DFT results

crystal, space group, method, calculated lowest direct bandgap [eV]
orthorhombic KScZr₂O₆, Amm2, HSE, 5.539
BiIn2GaSe6, R3, GGA-PBE, 0.933